{"formula": "C₈H₆N₂S₆", "sg": "P2₁/c, No. 14", "case": "under 0.5 GPa", "xc": "DFT (LDA)", "hole mass (harmonic mean over directions) [m_e]": 1.028}
{"formula": "Au2Al2SeS3", "sg": "C2", "case": "on the lattice of Ag2Al2SeS3", "xc": "AK13", "hole mass (harmonic mean over directions) [m_e]": 0.792}
{"formula": "ordered Mg₀.₅Cd₀.₅S₀.₇₅Se₀.₂₅", "sg": "Pmm2, No. 25", "xc": "TASK", "remark": "doubtful", "hole mass (harmonic mean over directions) [m_e]": 0.637}
{"formula": "Sc₂S₃", "sg": "Fddd, No. 70", "case": "under 1.5 GPa", "xc": "DFT (PBEsol)", "hole mass (harmonic mean over directions) [m_e]": 0.408}
{"formula": "CoKO₂", "sg": "P6₃/mmc, No. 194", "xc": "DFT (r2SCAN)", "hole mass (harmonic mean over directions) [m_e]": 4.309, "shear modulus (Hill average) [GPa]": 89.56, "Young's modulus (Hill average) [GPa]": 223.5, "elastic constant C11 [GPa]": 300.4, "elastic constant C12 [GPa]": 91.33}
{"formula": "Y3ScGa4O12", "sg": "Pm", "xc": "r2SCAN+D3(BJ)", "hole mass (harmonic mean over directions) [m_e]": 1.265}
{"formula": "YAP (AlYO₃)", "case": "(100) in-plane biaxial strain of +3%", "xc": "DFT (PBEsol)", "hole mass (harmonic mean over directions) [m_e]": 0.994, "energy relative to the unstrained cell [meV/atom]": 20.25, "mean in-plane stress, positive in tension [GPa]": 10.45}
{"formula": "ordered Al₀.₅Ga₀.₅Se", "sg": "Cm, No. 8", "xc": "r2SCAN+D3(BJ)", "hole mass (harmonic mean over directions) [m_e]": 0.404}
{"formula": "3R-InCuO₂", "case": "+1.5% shear deformation between [11̄00] and [112̄0]", "xc": "HISS", "remark": "doubtful", "hole mass (harmonic mean over directions) [m_e]": 2.193}
{"formula": "C₈H₂₆Al₂N₄", "sg": "P1̄, No. 2", "case": "(001) in-plane biaxial strain of +1%", "xc": "r2SCAN+D3(BJ)", "hole mass (harmonic mean over directions) [m_e]": 3.059, "energy relative to the unstrained cell [meV/atom]": 0.048, "mean in-plane stress, positive in tension [GPa]": 0.202}
{"formula": "ordered SrTe₀.₂₅Se₀.₇₅", "sg": "I4/mmm, No. 139", "xc": "DFT (r2SCAN)", "hole mass (harmonic mean over directions) [m_e]": 0.442, "energy relative to the P4/mmm order [meV/atom]": 2.352}
{"formula": "BiYbO₄", "sg": "I4₁/amd, No. 141", "case": "using the YbVO₄ cell parameters", "xc": "DFT (r2SCAN)", "remark": "4f levels left out", "hole mass (harmonic mean over directions) [m_e]": 0.380}